Simulation summary

Task: estimate the PET-MAD-S 1.6 (machine-learned potential) result for ordered ZnSe0.5Te0.5 in P3m1, No. 156.
Answer: atomic volume 25.6 Å³/atom

Q: What does MACE-MPA-0 (machine-learned potential) give for Ga3 O6 Sc1 in R3, No. 146?
A: The Hill-averaged shear modulus G_H is 74.69 GPa, the isotropic Young's modulus in the Voigt–Reuss–Hill (VRH) scheme is 197.0 GPa, the ω_max(Γ) of the simulation cell is 636.6 1/cm, the enthalpy of mixing ΔH_mix from the R-3c end members Sc2O3 and Ga2O3 is 25.08 meV atom⁻¹, the isotropic Poisson ratio (VRH) is 0.319 and the polycrystalline longitudinal elastic wave velocity v_l is 7.113 km s⁻¹.